Computed values

We ran DFT (r2SCAN) on monoclinic KBaVP2 in C2/m and found that its formation energy is -0.88 eV/atom. When Sm2ReOs3 in P63/mmc is calculated with DFT (PBE), the formation energy is -0.15 eV/atom. When monoclinic chromium sulfide chloride (CrSCl) in P2/c is calculated with r2SCAN+rVV10, the formation energy is -1.23 eV/atom. We ran DFT (PBE) on Sc2B3C7 in Pm and found that its formation energy is -0.25 eV/atom.